formula, case, theory, remark, result
"4H-SiC(0001), with one OH on each top Si atom", "W atom (in F5W; bonded to 5 F, and to O of the surface) of the adsorbed product of the step O-H* + WF6 → O-WF5* + HF, coverage 1.02 per nm²", r2SCAN ΔSCF on r2SCAN+rVV10 geometries, "its lab check passed, but had no case like this; an idealized termination; its calibration, in a metal, may not carry over; the product may have lower forms; less sure, as electrons probably drifted into a level that the hole pulls down; functionals disagree widely; less sure for a transition metal in a compound", binding energy Eb of the tungsten 4f7/2 level with respect to the vacuum level of the surface without adsorbates (calibrated to one measured line) 41.74 eV
Fe_i near the SiO2/Si(001) interface in model 2, "Δz = 1.5 Å into Si from interface 1, 4 O bonded in the +2 state, 6 Si in the -2 state", r2SCAN, one site in one model; one charge is only metastable; includes a wider rearrangement of the stack; the defect moves or rebonds away from this site, (0/-1) charge transition level above the Si VBM 1.21 eV